Si diffusion along the Σ13 (510)[001] symmetric tilt grain boundary in fcc Al was studied in RPBE (remark: the same calculation in r2SCAN missed its lab check), where its E<sub>m</sub> of the Si–vacancy complex on Al sites, ∥ [001] equals 0.38 eV and its E<sub>m</sub> of the Si–vacancy complex on Al sites, ∥ [1-50] equals 1.03 eV.